Computed values

With transition-state theory on rev-vdW-DF2//r2SCAN+rVV10, we obtain for the reaction F* + MoOCl4 → Cl* + MoOFCl3 on F/TiN(111) (1 ML, adsorbed at the next-layer N sites) (A = 0.93 nm², P = 10 Pa) (remark: this method missed its lab check on sticking probabilities; a lower path may exist; a structure isn't fully relaxed; includes a rearrangement of the surface; its electronic state is in doubt; other bonds change too; the path was followed in a higher electronic state; the saddle may be that of another motion; with estimated vibrations) a log10 of the rate constant of the reaction from the adsorbed state in s⁻¹ (250 °C) of 8.5.